Computed values

- SiH3(ads) → SiH2(ads) + H(ads) on Si-terminated tetragonal MoSi2(112): r2SCAN+rVV10//rev-vdW-DF2 (remark: the same calculation in rev-vdW-DF2 missed its lab check; the saddle has no imaginary mode on a rigid slab) energy barrier for the surface reaction from the adsorbed initial state 0.24 eV